Yb3Cu3(TeO3)4Cl6 (space group P2/c) by r²SCAN+rVV10 → formation energy -1.76 eV/atom
Y2FeGa (space group P4/mmm) by DFT (r2SCAN) → states at the Fermi level 0.80 per eV per atom
K2CaNb2O7 (space group I4/mmm) by r²SCAN shifted to the HSE06 gap → onset of direct absorption at 1 per μm 4.19 eV, theoretical onset above band gap 1.30 eV, onset of direct absorption at 10 per μm 4.87 eV, direct absorption at 589 nm 0.00 per μm, efficiency of an ideal solar cell 0.5 μm thick by direct absorption 0.0 %
Ca2Pd3Ge4Si (space group P-4m2) by DFT (r2SCAN) → volume 18.5 Å³/atom
Ba2AgIrO6 (space group Fm-3m) by DFT (r2SCAN) → absorption of a small sphere in water (400 to 700 nm) 18 μm²/μm³, absorption of a small sphere in water (700 to 1350 nm) 16 μm²/μm³
HfNb2In (space group Imm2) by DFT (r2SCAN) → field gradient Vzz (Hf) 14.2 ×10²¹ V/m², field gradient's asymmetry (Hf) 0.74, quadrupole coupling size (Hf) 1153 MHz, highest NQR line (Hf) 233 MHz, field gradient Vzz (In) -6.13 ×10²¹ V/m², field gradient's asymmetry (In) 0.39
TaWIr2 (space group Pmma) by DFT (r2SCAN) → resistivity times mean free path along worst axis 10.7 ×10⁻¹⁶ Ω m²
La2AsBr2 (space group P-3m1) by r²SCAN+rVV10 → interband ε2 (0.5 eV) 0.05, interband ε2 (0.75 eV) 0.39, interband ε2 (1 eV) 0.36, interband ε2 (1.25 eV) 0.52, interband ε2 (1.5 eV) 3.6, interband ε2 (2 eV) 1.6
Ru5GeSi4 (space group P4/mmm) by DFT (r2SCAN) → field gradient Vzz (Ge) 0.33 ×10²¹ V/m², field gradient's asymmetry (Ge) 0.00, quadrupole coupling size (Ge) 1.59 MHz, highest NQR line (Ge) 0.264 MHz
C16H8Br2F4N2 (space group P-1) by r²SCAN+rVV10 → hole mass (at 16° from c) 2.3 m_e, hole mass (at 10° from a) 3.4 m_e, hole mass (at 4° from the normal to the ac plane) 17 m_e
FrAgZrSe3 (space group Cmcm) by r²SCAN+rVV10 → mean Bader basin volume (Fr) 39.6 Å³, mean Bader basin volume (Ag) 19.8 Å³, mean Bader basin volume (Zr) 13.9 Å³, mean Bader basin volume (Se) 32.3 Å³
Ni7ZnP2 (space group I4/mmm) by DFT (r2SCAN) → bulk modulus 199 GPa